Simulation summary

* Mn₅Co₆Si in Immm, orthorhombic: hybrid DFT (HSE06) density of states within about 0.4 eV of the Fermi energy 0.305 states/eV per atom, spin polarisation of the electronic states near the Fermi level -17.02 %, largest atomic spin magnetic moment 3.529 μ_B
* ordered Mg₀.₁₂₅Zn₀.₈₇₅S₀.₆₂₅Te₀.₃₇₅ in Cm, monoclinic, mercury-on-zinc substitution (site 4 of 7), 1 out of 14: hybrid DFT (HSE06) ΔE_sub 1.34 eV
* V3W3Mo in P-1, (010) surface, 12.6 Å film: hybrid DFT (HSE06) (remark: doubtful: it includes the strain energy of another functional's geometry) E_surf 3.64 J m-2
* CrPd₈ in I4/mmm, tetragonal, (1 0 0) surface plane, 16.4 Å thick film: hybrid DFT (HSE06) (remark: not the ground state; doubtful) workfunction 4.67 eV
* BaGa₂Si₂ in Cmcm, orthorhombic, (1 0 0) surface plane, 4.3 Å thick film: DFT (r2SCAN) E_surf 0.79 J m-2
* Ba₄SbBr₅ in C2/m, monoclinic, (0 1 0) surface plane, 4.9 Å thick film: hybrid DFT (HSE06) electron affinity 2.36 eV
* CaAuAl₄Ge₂ in R3̄m, rhombohedral, indium-on-aluminum substitution (next to 1 Au and 3 Ge), 1 out of 16: DFT-PBEsol density of states within about 0.4 eV of the Fermi energy 0.204 states/eV per atom
* BiInSb2Te6 in Cm, Br substituting for Te (site 3 of 6), 1 in 18: r²SCAN+D3(BJ) calculated electronic gap between occupied and empty levels 0.000 eV
* NpAsS in P4/nmm, tetragonal, (1 0 0) surface plane, 3.8 Å thick film: SOGGA workfunction 4.28 eV
* V5MoFe4 in P4/mmm: MACE-MPA-0 (machine-learned potential) lowest zone-center optical phonon frequency (negative if imaginary) 71.99 cm⁻¹
* FeIr2Pd in R-3m: SevenNet-l3i5 (machine-learned potential) bulk modulus B 258 GPa
* SrZn, (001) film, about 12 Å thick, with Si for the outermost Zn: DFT-PBEsol mean nearest-neighbor separation 2.851 Å, vertical distance between the top and bottom atoms 9.659 Å
* rock-salt PbSe in Fm3̄m, cubic, nickel-on-lead substitution, 1 out of 16: hybrid DFT (HSE06) ΔE_sub 0.80 eV
* Ta₂MnFe in P4/mmm, tetragonal, (1 1 0) surface plane, 6.4 Å thick film: DFT (r2SCAN) workfunction 4.65 eV
* V₂Ir₃Al in P4/mmm, tetragonal, (1 1 0) surface plane, 5.9 Å thick film: hybrid DFT (HSE06) workfunction 4.92 eV
* Pr₂O₂Te in I4/mmm, tetragonal: HSEsol largest atomic spin magnetic moment 1.869 μ_B
* Sc₂Pt₃Al in R3̄m, rhombohedral, hafnium-on-scandium substitution, 6.25% Hf doping: DFT (r2SCAN) density of states within about 0.4 eV of the Fermi energy 0.512 states/eV per atom
* La₃InO₆ in Cmc2₁, orthorhombic, iron-on-indium substitution, 1 out of 4: DFT-PBEsol calculated max. energy gap near EF 1.654 eV, calculated electronic gap between occupied and empty levels 1.654 eV
* GaInAs2 in Pmc21, (110) surface, 3.6 Å film: DFT-PBEsol electron affinity 3.66 eV
* MgZn3S4 in P3m1, neutral Zn vacancy (site 5 of 6), 48-atom cell: DFT-PBEsol (remark: doubtful: the moment doesn't fit the electron count, so bands are partly filled on this k-mesh) total spin moment per cell 0.933 μ_B, largest atomic spin magnetic moment 0.166 μ_B
* Mn₂Pd₆Ag in C2/m, monoclinic, (1 0 0) surface plane, 8.2 Å thick film: DFT-PBEsol (remark: not the ground state) E_surf 1.92 J m-2
* Sr₂MgAu₃Al₄ in P4̄m2, tetragonal, neutral gold-on-aluminum antisite (site 2 of 3), 30-site supercell, all Δμ = 0 relative to the elemental phases: hybrid DFT (HSE06) (remark: doubtful: it includes the strain energy of another functional's geometry) E_f 0.60 eV
* Mg₂GaAl₂ in P2/m, monoclinic, (0 0 1) surface plane, 6.9 Å thick film: DFT (r2SCAN) calculated Eg 0.00 eV
* AuHS in Aem2, orthorhombic, ultrathin sheet, 1-layer-thick film: DFT (LDA) electron affinity 2.94 eV
* Pd₂AgZn in P4/mmm, tetragonal, gallium-on-zinc substitution, 25% Ga doping: DFT-PBEsol density of states within about 0.4 eV of the Fermi energy 0.262 states/eV per atom
* ordered Cd₀.₂₅Hg₀.₂₅Zn₀.₅Te in Cm, monoclinic, (0 1 0) surface plane, 8.8 Å thick film: DFT (r2SCAN) electron affinity 3.66 eV
* EuH₂ in Pnma, orthorhombic, (0 0 1) surface plane, 13.8 Å thick film: DFT-PBEsol electron affinity 2.03 eV
* Y₃PtGa₃ in P1̄, triclinic, zinc-on-gallium substitution (next to 1 Ga and 3 Pt), 1 out of 12: hybrid DFT (HSE06) ΔE_sub 0.73 eV
* HfBi2 in P4/nmm: HSE12s+SOC calculated Eg 0.00 eV
* PdAu2Al6 in Immm, (001) surface, 6.3 Å film: DFT (r2SCAN) mean nearest-neighbor separation 2.533 Å, slab thickness d between the centres of the outermost atoms 4.072 Å, minimum distance between any two atoms 2.511 Å
* gamma-TeO₂, (1 0 0) surface plane, 10.7 Å thick film: DFT-PBEsol ionisation energy 6.47 eV
* Ni2AuSn2Sb2 in R-3m: SevenNet-0 (machine-learned potential) ΔHf -0.23 eV atom⁻¹